[HSE06 on r2SCAN geometries] amorphous ternary oxide containing indium and zinc in a mole ratio of 5 to 1, In atom (bonded to 5 O; to 4 O without the defect; 2.99 Å from the defect) at interstitial H (charge -1; as a hydroxyl; nearest metals In at 2.6 Å, In at 2.7 Å, In at 2.7 Å, In at 3.0 Å and In at 3.1 Å) (remark: such values missed their lab check, which had only other elements; a learned potential made the glass; it may ionize in a larger cell; metals trap two of the electrons, and in HSE06 such forms are almost never as stable as charge +1; includes a lasting rearrangement of the glass): C_Q (e²qQ/h) of ¹¹⁵In = -331 MHz
[r²SCAN] amorphous In-Ga-Zn oxide (In:Ga:Zn = 2:3:1), In atom (bonded to 5 O; to 4 O without the defect; 2.80 Å from the defect) at interstitial H (charge -1; as a hydroxyl; nearest metals Ga at 2.3 Å, In at 2.8 Å, In at 2.8 Å, In at 2.9 Å and Ga at 2.9 Å) (remark: such values missed their lab check, which had only other elements; a learned potential made the glass; metals trap two of the electrons, and in HSE06 such forms are almost never as stable as charge +1; includes a lasting rearrangement of the glass): C_Q (e²qQ/h) of ¹¹⁵In = -301 MHz, electric field gradient asymmetry parameter = 0.08
[HSE06 on r2SCAN geometries] amorphous ternary oxide containing indium and zinc in a mole ratio of 2 to 1, In atom (bonded to 5 O at 2.13 to 2.22 Å), sample 3, generated by quenching, no defect introduced (remark: such values missed their lab check, which had only other elements; a learned potential made the glass; the sign means little, as η is near 1): C_Q (e²qQ/h) of ¹¹⁵In = -152 MHz
[HSE06 on r2SCAN geometries] amorphous In-Ga-Zn oxide (In:Ga:Zn = 2:1:3), In atom (bonded to 5 O; to 6 O without the defect; 2.47 Å from the defect) at an O vacancy holding one H (charge -1; as H on metal; the missing O was bonded to 2 In and 2 Zn; nearest metals Zn at 1.5 Å, In at 1.7 Å, Zn at 2.1 Å, In at 2.5 Å and In at 3.5 Å) (remark: such values missed their lab check, which had only other elements; a learned potential made the glass; it may ionize in a larger cell; metals trap two of the electrons, and in HSE06 such forms are almost never as stable as charge +1): C_Q (e²qQ/h) of ¹¹⁵In = 202 MHz